Calculated properties

When an O atom (bonded to 2 In and 1 Ga at 1.81 to 2.13 Å) in a-In-Ga-O (cation ratio In:Ga = 2:1) (defect-free, quenched sample 1) is calculated with HSE06 on r²SCAN geometries (remark: such values missed their lab check; a learned potential made the glass), the C_Q (e²qQ/h) of ¹⁷O is 6.23 MHz.
We ran HSE06 on r²SCAN geometries on an O atom (bonded to 1 In and 2 Ga at 1.83 to 2.14 Å) in amorphous InGaZnO4 of low density (5.53 g/cm³) (defect-free, quenched sample 5) (remark: such values missed their lab check; a learned potential made the glass) and found that its C_Q (e²qQ/h) of ¹⁷O is 5.56 MHz.
When an O atom (bonded to 2 In and 2 Zn; 4.00 Å from the defect) at an O vacancy (charge +2; the missing O was bonded to 4 In and 1 Zn; nearest metals Zn at 2.2 Å, In at 2.5 Å, In at 2.6 Å, In at 2.7 Å and In at 2.8 Å) in amorphous In-Zn oxide (In:Zn = 5:1) is calculated with LAK on r²SCAN geometries (remark: such values missed their lab check; a learned potential made the glass; the sign means little, as η is near 1), the C_Q (e²qQ/h) of ¹⁷O is 1.94 MHz.
We ran HSE06 on r²SCAN geometries on an O atom (bonded to 4 Zn; 3.84 Å from the defect) at interstitial H (charge -1; as a hydroxyl; nearest metals Zn at 2.4 Å, Zn at 2.5 Å, Ga at 2.8 Å, Ga at 2.9 Å and Zn at 2.9 Å) in amorphous In-Ga-Zn oxide (In:Ga:Zn = 1:3:6) (remark: such values missed their lab check; a learned potential made the glass; it may ionize in a larger cell; metals trap two of the electrons, and in HSE06 such forms are almost never as stable as charge +1) and found that its C_Q (e²qQ/h) of ¹⁷O is -2.24 MHz.
We ran r2SCAN on an O atom (bonded to 3 In and 1 Zn; 3.60 Å from the defect) at interstitial H (charge +1; as a hydroxyl; nearest metals In at 2.5 Å, In at 2.6 Å, In at 2.7 Å, In at 2.9 Å and In at 3.1 Å) in amorphous In-Ga-Zn oxide (In:Ga:Zn = 10:1:1) (remark: such values missed their lab check; a learned potential made the glass; includes a lasting rearrangement of the glass) and found that its C_Q (e²qQ/h) of ¹⁷O is 2.12 MHz and its EFG asymmetry parameter η is 0.50.
We ran LAK on r²SCAN geometries on an O atom (bonded to 2 In and 1 Zn; 3.81 Å from the defect) at an O vacancy holding one H (charge +1; as H on metal; the missing O was bonded to 2 In and 2 Zn; nearest metals Zn at 1.8 Å, Zn at 2.0 Å, In at 2.3 Å, In at 2.6 Å and Ga at 3.4 Å) in amorphous In-Ga-Zn-O (In:Ga:Zn = 2:1:1) (remark: such values missed their lab check; a learned potential made the glass) and found that its C_Q (e²qQ/h) of ¹⁷O is 2.19 MHz.
When an O atom (bonded to 1 In and 2 Ga; to 2 In and 2 Ga without the defect; 3.60 Å from the defect) at interstitial H (charge -1; as a hydroxyl; nearest metals Ga at 2.4 Å, In at 2.6 Å, In at 2.7 Å, Ga at 2.8 Å and Ga at 2.9 Å) in a-In-Ga-O (cation ratio In:Ga = 1:1) is calculated with HSE06 on r²SCAN geometries (remark: such values missed their lab check; a learned potential made the glass; the structure isn't a minimum in HSE06; metals trap two of the electrons, and in HSE06 such forms are almost never as stable as charge +1; includes a lasting rearrangement of the glass), the C_Q (e²qQ/h) of ¹⁷O is 5.23 MHz.
We ran HSE06 on r²SCAN geometries on an O atom (bonded to 1 In, 2 Ga and 1 Zn at 1.87 to 2.22 Å) in amorphous In-Ga-Zn-O (In:Ga:Zn = 2:2:1) (defect-free, quenched sample 5) (remark: such values missed their lab check; a learned potential made the glass) and found that its C_Q (e²qQ/h) of ¹⁷O is -2.24 MHz.